Simulation summary

Task: estimate the harmonic transition-state theory on rev-vdW-DF2 result for the dissociation of adsorbed CH₃NC(CH₂)N into adsorbed CH₂CN and CH₃N on the Al-terminated RuAl(100) surface (remark: this method missed its lab check on barriers).
Answer: log10 of the forward rate constant in s⁻¹ (200 °C) -0.1, log10 of the forward rate constant in s⁻¹ (300 °C) 2.3, log10 of the forward rate constant in s⁻¹ (400 °C) 4.1 and log10 of the backward rate constant in s⁻¹ (300 °C, per site at unit coverages) 8.8